First-principles data

We ran DFT-LDA on Mg6CdO7 (space group R-3m) and found that its theoretical largest energy gap near the Fermi level is 2.738 eV and its theoretical E_LUMO − E_HOMO is 2.738 eV.
Experimentally, CuInSe2 (chalcopyrite, I-42d) has an electron affinity of 4.58 eV (300 K). When chalcopyrite CuInSe2(110) surface (space group I-42d) (4.1 Å film) is calculated with DFT (PBE), the electron affinity is 3.94 eV.
When a neutral Si vacancy in diamond cubic Si (space group Fd-3m) (54-atom cell) is calculated with DFT (PBE), the average outward relaxation of the first-neighbor shell around the defect is -0.115 Å and the maximum host-atom displacement is 0.115 Å.
When the neutral V_Ti defect in HfZrTi2O8 (space group C222) (36-atom cell) is calculated with DFT (PBEsol), the theoretical largest energy gap near the Fermi level is 1.606 eV and the theoretical E_LUMO − E_HOMO is 0.886 eV.
We ran r2SCAN meta-GGA on the neutral As_S defect (site 4 of 4) in Cu6Hg3As4S12 (space group R3) (25-atom cell) (remark: doubtful: the moment doesn't fit the electron count, so bands are partly filled on this k-mesh) and found that its total spin magnetic moment of the cell is 0.654 μB and its maximum atom-resolved spin moment is 0.097 μB.
We ran DFT (PBE) on SrZn2AsSb(11-20) surface (space group P3m1) (8.7 Å film) and found that its E_vac − E_VBM is 3.82 eV.
We ran r2SCAN meta-GGA on ordered Ge0.5Si0.5O2(100) surface (space group Cmmm) (12.1 Å film) and found that its ⟨dNN⟩ is 1.766 Å, its separation of the film's two opposite outermost atomic planes is 11.72 Å and its shortest nearest-neighbor distance is 1.681 Å.
We ran PBE+D3(BJ) on Re3MoS5Se3 (space group Pm) and found that its density of electronic states g(E) within roughly 0.4 eV on either side of the Fermi level is 0.364 states/eV per atom.
When the (100) surface of HfCoNiSi2 (space group I-4m2) (7.5 Å film) is calculated with r2SCAN meta-GGA, the theoretical VBM–CBM gap is 0.00 eV.
When TiTaNbC3 (space group I4mm) is calculated with r²SCAN+rVV10 (remark: doubtful: it includes the strain energy of another functional's geometry), the E_form is -0.83 eV/atom.
We ran DFT (PBEsol) on Y2TaNbO8 (space group C222) and found that its volume is 14.5 A^3/atom.
We ran PET-MAD-S 1.6 (machine-learned potential) on WCu (space group P4/nmm) and found that its volume is 14.1 A^3/atom.